First-principles data

Calculations on a Re–F defect pair (Re$_{Mo}$–F$_{S}$) in 2H-MoS$_2$ (2H polytype, at the measured lattice, charge 0, atom: F with 2 Mo at 2.14 Å, part of the defect) with DFT-r2SCAN yield a ground-state Bader charge of F of -0.71 e.

With PBE0-D3(BJ)//ωB97X-D3(BJ), we obtain for the gas-phase dissociative electron attachment e⁻ + Co(iPr-amd)2 → Co(iPr-amd) + iPr-amd⁻ (iPr-amd: N,N'-diisopropylacetamidinato) (remark: not checked against measurements) a 0 K thermochemical threshold energy of 2.45 eV.

Calculations on an O atom (bonded to 3 In; 2.85 Å from the defect) at an O vacancy holding one H (charge +1; as H on metal; the missing O was bonded to 3 In and 1 Ga; nearest metals Ga at 1.7 Å, In at 2.4 Å, In at 2.4 Å, In at 2.8 Å and Zn at 3.5 Å) in amorphous phase of In-Ga-Zn-O with 5:1:6 cation stoichiometry with DFT-r2SCAN (remark: not checked against measurements; a learned potential made the glass; without the cell's charged background, about 0.2 eV higher per unit of positive charge; with the core hole its sign may differ) yield an O 1s binding energy shift in the initial-state approximation, relative to the O mean in the pristine film of 0.04 eV and a defect-induced initial-state shift in the O 1s binding energy of the same atom of 0.34 eV.

Calculations on BH$_3$* → BH$_2$* + H*, Ru(10$\bar{1}$5), 2.4 Me-amd nm⁻² precoverage (1.69 nm² cell, Me-amd: N,N'-dimethylacetamidinate) with r2SCAN+rVV10//rev-vdW-DF2 (remark: the same calculation in rev-vdW-DF2 missed its lab check on clean surfaces' barriers) yield an activation energy from the adsorbed reactant of 0.12 eV and a reverse barrier height, E$_b$,rev, from products at infinite separation on the surface of 0.56 eV.

Calculations on a C atom (in C5H5Mg; bonded to H and 2 C, and to Si of the surface; one of 2 alike) of reacted MgCp2 (split into C5H5Mg (on N and Si) and C5H5 (on Si)) on bare β-Si3N4(0001) (coverage 0.67 per nm²) with r2SCAN+rVV10 (remark: the surface is metastable, as it has a lower form; other products may be lower) yield a carbon–hydrogen bond length of 1.09 Å, a min. C-C bond distance of 1.51 Å, a longest C–C bond of 1.57 Å, a C–Si(surf) bond length of 1.99 Å and a vertical position with respect to the top non-H surface atom prior to adsorption of 1.3 Å.

Calculations on the etch step (*Si)2(*SiH)Si(OH) + HBr(g) → (*Si)2SiBr(OH) + *SiH2 (HBr breaking the Si-Si dimer bond) on Si(100)-(2×1) with mixed OH/H termination, one OH and one H on every dimer, all OH on a common side of the row (1.18 nm² surface cell) with r2SCAN+rVV10 (remark: not checked against measurements; the surface is metastable, as it has a lower form) yield a reaction energy relative to the separated reactants of -1.04 eV.

With TASK, we obtain for a Ga dangling bond (backed by three N) after S addition, near the interface of SiO$_2$ on the polar faces of GaN (distance from interface 1 0.7 Å, within GaN, (0001) Ga-face in contact with SiO$_2$) (remark: one site in one model; one charge is only metastable; a lower structure may be missing; the passivant also bonds to other atoms; the passivant doesn't stay bonded at the defect; the defect moves or rebonds away from this site; its rebonding leaves an atom further out short of a bond; its depth differs with its charge; the same calculation in HSE06 missed its lab check) a thermodynamic charge transition level ε(+5/+1) referenced to the GaN valence band maximum of -0.78 eV.

Calculations on the polar Pca2₁ phase of Hf$_{0.5}$Zr$_{0.5}$O$_2$ with 3.12 cat.% Mg and compensating vacancies on 1.56% of O sites (coherent with the (001) plane of the polar phase at +1% biaxial strain, in its own most stable orientation, one SQS supercell (Zr$_{16}$Hf$_{15}$MgO$_{63}$)) with r2SCAN+rVV10 yield a volume per cation of 33.77 Å^3 and an average in-plane stress (positive = tensile, negative = compressive) of 2.4 GPa.

With DFT-r2SCAN, we obtain for In on Al's site near the interface of Al2O3 on As-terminated In0.5Ga0.5As(001) (0.4 Å into the amorphous Al2O3 from interface 1, the upper As-terminated (001) face of In0.5Ga0.5As against Al2O3, at a site bonded to 4 O, Fermi level at the VBM of In0.5Ga0.5As, against tetragonal In and fcc Al) (remark: one site in one model; includes a wider rearrangement of the stack; not checked against measurements) a formation energy, charge state 0 of 3.56 eV.

Calculations on an O atom (in C3H9O4Si; bonded to O and Si) of the adsorbed product of the step O-SiHMe(OEt)* + O3 → O-SiH(OEt)(OOOMe)* (earlier: SiHMe(OEt)2 binds at O-H and loses OEt as EtOH) on OH-terminated α-cristobalite SiO$_2$(101) bearing 4.9 single Si–OH groups per square nanometer (areal coverage of 0.61 per square nanometer) with r2SCAN ΔSCF on r2SCAN+rVV10 geometries (remark: its lab check passed, but had no case like this; the product may have lower forms) yield an initial-state term of ΔE$_B$(O 1s) relative to the substrate line of 0.98 eV.

Calculations on gaseous SiH2(tBu) (name: (tert-butyl)dihydridosilicon) with G0W0@ωB97X-D3(BJ)//ωB97X-D3(BJ) (remark: not checked against measurements) yield a binding energy of occupied level 1, counted from the highest, with levels of like energy grouped of 8.2 eV, a binding energy of occupied level 2, counted from the highest, with levels of like energy grouped of 10.3 eV, a binding energy of occupied level 3, counted from the highest, with levels of like energy grouped of 10.6 eV, a binding energy of occupied level 4, counted from the highest, with levels of like energy grouped of 11.9 eV, a binding energy of occupied level 5, counted from the highest, with levels of like energy grouped of 12.0 eV and a binding energy of occupied level 6, counted from the highest, with levels of like energy grouped of 12.1 eV.

With DFT-HSE06, we obtain for Sn on Hf's site next to interstitial O in monoclinic HfO2 (P21/c) (charge +1, spin 1/2, about C1 symmetry, nucleus: O with 3 Hf at 2.03 to 2.11 Å, 4.65 Å from the atom with the most spin) an isotropic ¹⁷O hyperfine constant A$_{iso}$ of -2.96 MHz, a ¹⁷O dipolar hyperfine coupling T (A∥ = a$_{iso}$ + 2T) of -2.48 MHz, an e²qQ/h for ¹⁷O of -0.84 MHz, an electric field gradient asymmetry parameter of 0.55, a N↑ − N↓ in the atom's Voronoi cell of 0.014 electrons and a N$_p$↑ − N$_p$↓ in the atom's PAW sphere of 0.012 electrons.